the product complex of the gas-phase ligand exchange MoF5 + Al(CH3)2Cl → MoClF4 + Al(CH3)2F, doublet by ωB97X-V => F–Al distance for the extra bond between the two reactants 1.85 Å, Mayer bond order of the additional F–Al bond between the two reactants 0.53, Hirshfeld group charge Q of the atoms originating from the first reactant -0.03 e, total spin population on the atoms of the first reactant 0.90